Ta(NtBu)(NEt2)3 adsorbed on fluorinated monoclinic ZrO2(-111), with 18.0 F per nm², coverage 0.56 per nm², intact | r2SCAN+rVV10 (remark: the surface is metastable, as it has a lower form; a bond of the surface opens) | shortest bond length between an H atom of the adsorbate and an Zr atom of the surface: 2.23 angstrom | shortest bond length between an N atom of the adsorbate and an Zr atom of the surface: 2.19 angstrom | largest change in Ta-N bond length on adsorption: 0.220 angstrom | largest change in C-N bond length on adsorption: 0.056 angstrom | largest change in C-H bond length on adsorption: 0.016 angstrom